Relaxed structures from a DFT study of HCOOH adsorbed on bare Pd(111)

They can include metastable forms and reference structures, such as a clean host or a free molecule. Learned potentials proposed many of the starting structures, and made any amorphous part.

A slab (CH2O2Pd64), relaxed in r2SCAN+rVV10 with the first 32 atoms held:
69
Lattice="11.0037 0 0 -5.5019 9.5295 0 0 0 24" pbc="T T F"
Pd 0 1.589 5
Pd 2.751 1.589 5
Pd 5.503 1.589 5
Pd 8.254 1.589 5
Pd -1.375 3.971 5
Pd 1.375 3.971 5
Pd 4.127 3.971 5
Pd 6.878 3.971 5
Pd -2.751 6.354 5
Pd 0 6.354 5
Pd 2.751 6.354 5
Pd 5.503 6.354 5
Pd -4.127 8.736 5
Pd -1.375 8.736 5
Pd 1.375 8.736 5
Pd 4.127 8.736 5
Pd 1.375 0.794 7.246
Pd 4.127 0.794 7.246
Pd 6.878 0.794 7.246
Pd 9.629 0.794 7.246
Pd 0 3.177 7.246
Pd 2.751 3.177 7.246
Pd 5.503 3.177 7.246
Pd 8.254 3.177 7.246
Pd -1.375 5.559 7.246
Pd 1.375 5.559 7.246
Pd 4.127 5.559 7.246
Pd 6.878 5.559 7.246
Pd -2.751 7.942 7.246
Pd 0 7.942 7.246
Pd 2.751 7.942 7.246
Pd 5.503 7.942 7.246
Pd 0.003 0.002 9.476
Pd 8.253 0.003 9.475
Pd -1.374 2.383 9.48
Pd 1.377 2.381 9.477
Pd 4.127 2.386 9.476
Pd 6.88 2.381 9.475
Pd -2.748 4.766 9.476
Pd 0 4.767 9.477
Pd 2.753 4.765 9.479
Pd 5.504 4.765 9.479
Pd -4.126 7.148 9.477
Pd 1.379 7.145 9.476
Pd 4.128 7.149 9.479
Pd -1.373 7.159 9.498
Pd -2.739 9.526 9.498
Pd -0.01 9.524 9.503
Pd 0.004 1.594 11.738
Pd 2.751 1.608 11.73
Pd 5.518 1.61 11.729
Pd 8.261 1.593 11.741
Pd -1.369 3.971 11.738
Pd 1.383 3.975 11.736
Pd 4.134 3.977 11.738
Pd 6.884 3.973 11.736
Pd -2.752 6.341 11.726
Pd 0.017 6.343 11.73
Pd 2.759 6.356 11.738
Pd 5.505 6.354 11.734
Pd -4.137 8.741 11.726
Pd 1.403 8.739 11.729
Pd 4.132 8.74 11.736
Pd -1.365 8.741 11.819
H 5.977 0.275 13.63
O -1.569 8.624 14.007
O 5.82 0.183 14.622
C -0.795 9.07 14.841
H -0.997 8.954 15.911

A slab (CH2O2Pd64), relaxed in r2SCAN+rVV10 with the first 32 atoms held:
69
Lattice="11.0037 0 0 -5.5019 9.5295 0 0 0 24" pbc="T T F"
Pd 0 1.589 5
Pd 2.751 1.589 5
Pd 5.503 1.589 5
Pd 8.254 1.589 5
Pd -1.375 3.971 5
Pd 1.375 3.971 5
Pd 4.127 3.971 5
Pd 6.878 3.971 5
Pd -2.751 6.354 5
Pd 0 6.354 5
Pd 2.751 6.354 5
Pd 5.503 6.354 5
Pd -4.127 8.736 5
Pd -1.375 8.736 5
Pd 1.375 8.736 5
Pd 4.127 8.736 5
Pd 1.375 0.794 7.246
Pd 4.127 0.794 7.246
Pd 6.878 0.794 7.246
Pd 9.629 0.794 7.246
Pd 0 3.177 7.246
Pd 2.751 3.177 7.246
Pd 5.503 3.177 7.246
Pd 8.254 3.177 7.246
Pd -1.375 5.559 7.246
Pd 1.375 5.559 7.246
Pd 4.127 5.559 7.246
Pd 6.878 5.559 7.246
Pd -2.751 7.942 7.246
Pd 0 7.942 7.246
Pd 2.751 7.942 7.246
Pd 5.503 7.942 7.246
Pd 0.003 -0.001 9.477
Pd 8.252 0 9.477
Pd -1.374 2.381 9.48
Pd 1.377 2.38 9.476
Pd 4.128 2.382 9.476
Pd 6.879 2.379 9.475
Pd -2.747 4.763 9.475
Pd -0.001 4.764 9.477
Pd 2.751 4.763 9.478
Pd 5.505 4.763 9.479
Pd 1.38 7.145 9.476
Pd 4.128 7.146 9.479
Pd 6.876 7.146 9.475
Pd -1.373 7.159 9.502
Pd -2.74 9.522 9.499
Pd -0.008 9.521 9.499
Pd 0.007 1.582 11.739
Pd 2.752 1.595 11.726
Pd 5.522 1.596 11.726
Pd 8.266 1.582 11.737
Pd -1.364 3.96 11.741
Pd 1.385 3.963 11.737
Pd 4.137 3.967 11.734
Pd 6.89 3.963 11.735
Pd -2.752 6.328 11.727
Pd 0.02 6.328 11.732
Pd 2.762 6.344 11.739
Pd 5.51 6.343 11.737
Pd -4.134 8.726 11.73
Pd 1.402 8.725 11.731
Pd 4.136 8.727 11.736
Pd -1.367 8.723 11.819
H -1.393 6.592 13.637
O -1.383 8.956 14.007
O -1.4 6.778 14.627
C -1.394 8.065 14.843
H -1.401 8.3 15.912

A slab (CH2O2Pd64), relaxed in rev-vdW-DF2 with the first 32 atoms held:
69
Lattice="11.0752 0 0 -5.5376 9.5914 0 0 0 24.156" pbc="T T F"
Pd 0 1.599 5.033
Pd 2.769 1.599 5.033
Pd 5.539 1.599 5.033
Pd 8.308 1.599 5.033
Pd -1.384 3.997 5.033
Pd 1.384 3.997 5.033
Pd 4.154 3.997 5.033
Pd 6.923 3.997 5.033
Pd -2.769 6.395 5.033
Pd 0 6.395 5.033
Pd 2.769 6.395 5.033
Pd 5.539 6.395 5.033
Pd -4.154 8.793 5.033
Pd -1.384 8.793 5.033
Pd 1.384 8.793 5.033
Pd 4.154 8.793 5.033
Pd 1.384 0.799 7.293
Pd 4.154 0.799 7.293
Pd 6.923 0.799 7.293
Pd 9.692 0.799 7.293
Pd 0 3.198 7.293
Pd 2.769 3.198 7.293
Pd 5.539 3.198 7.293
Pd 8.308 3.198 7.293
Pd -1.384 5.595 7.293
Pd 1.384 5.595 7.293
Pd 4.154 5.595 7.293
Pd 6.923 5.595 7.293
Pd -2.769 7.994 7.293
Pd 0 7.994 7.293
Pd 2.769 7.994 7.293
Pd 5.539 7.994 7.293
Pd -0.001 0.002 9.537
Pd 8.303 0.003 9.537
Pd -1.386 2.399 9.54
Pd 1.382 2.398 9.536
Pd 4.151 2.401 9.535
Pd 6.921 2.398 9.534
Pd -2.768 4.797 9.535
Pd -0.004 4.797 9.536
Pd 2.765 4.797 9.539
Pd 5.537 4.797 9.539
Pd 1.385 7.195 9.535
Pd 4.151 7.195 9.539
Pd 6.918 7.195 9.535
Pd -1.386 7.209 9.561
Pd -2.761 9.586 9.559
Pd -0.012 9.586 9.558
Pd 0.001 1.597 11.81
Pd 2.763 1.61 11.796
Pd 5.55 1.612 11.794
Pd 8.312 1.598 11.808
Pd -1.381 3.992 11.811
Pd 1.387 3.995 11.808
Pd 4.156 3.998 11.805
Pd 6.927 3.995 11.806
Pd -2.776 6.377 11.798
Pd 0.012 6.376 11.799
Pd 2.773 6.391 11.81
Pd 5.539 6.391 11.808
Pd -4.167 8.788 11.8
Pd 1.403 8.788 11.8
Pd 4.156 8.789 11.808
Pd -1.382 8.786 11.899
H -1.352 6.643 13.748
O -1.371 9.025 14.112
O -1.35 6.835 14.747
C -1.357 8.132 14.957
H -1.35 8.375 16.033

A slab (CH2O2Pd64), relaxed in vdW-DF2 with the first 32 atoms held:
69
Lattice="11.5682 0 0 -5.7841 10.0183 0 0 0 25.2312" pbc="T T F"
Pd 0 1.671 5.256
Pd 2.892 1.671 5.256
Pd 5.785 1.671 5.256
Pd 8.677 1.671 5.256
Pd -1.446 4.175 5.256
Pd 1.445 4.175 5.256
Pd 4.339 4.175 5.256
Pd 7.231 4.175 5.256
Pd -2.892 6.68 5.256
Pd 0 6.68 5.256
Pd 2.892 6.68 5.256
Pd 5.785 6.68 5.256
Pd -4.339 9.184 5.256
Pd -1.446 9.184 5.256
Pd 1.445 9.184 5.256
Pd 4.339 9.184 5.256
Pd 1.445 0.835 7.618
Pd 4.339 0.835 7.618
Pd 7.231 0.835 7.618
Pd 10.123 0.835 7.618
Pd 0 3.34 7.618
Pd 2.892 3.34 7.618
Pd 5.785 3.34 7.618
Pd 8.677 3.34 7.618
Pd -1.446 5.844 7.618
Pd 1.445 5.844 7.618
Pd 4.339 5.844 7.618
Pd 7.231 5.844 7.618
Pd -2.892 8.349 7.618
Pd 0 8.349 7.618
Pd 2.892 8.349 7.618
Pd 5.785 8.349 7.618
Pd 0.001 0.001 9.958
Pd 8.673 0.002 9.959
Pd -1.447 2.504 9.962
Pd 1.445 2.502 9.957
Pd 4.337 2.506 9.957
Pd 7.229 2.503 9.956
Pd -2.89 5.009 9.956
Pd -0.004 5.009 9.956
Pd 2.889 5.009 9.96
Pd 5.785 5.009 9.961
Pd -1.446 7.529 9.986
Pd 1.448 7.514 9.956
Pd 4.337 7.514 9.961
Pd 7.227 7.514 9.956
Pd -2.881 10.011 9.983
Pd -0.012 10.01 9.983
Pd 0.003 1.666 12.331
Pd 2.888 1.682 12.317
Pd 5.802 1.683 12.316
Pd 8.686 1.665 12.33
Pd -1.438 4.166 12.332
Pd 1.451 4.17 12.33
Pd 4.344 4.174 12.327
Pd 7.239 4.17 12.329
Pd -2.897 6.654 12.318
Pd 0.016 6.654 12.322
Pd 2.899 6.672 12.332
Pd 5.788 6.672 12.33
Pd -4.352 9.176 12.321
Pd 1.47 9.175 12.321
Pd 4.343 9.177 12.329
Pd -1.442 9.175 12.417
H -1.317 6.992 14.48
O -1.459 9.39 14.795
O -1.346 7.195 15.456
C -1.422 8.515 15.653
H -1.448 8.747 16.722
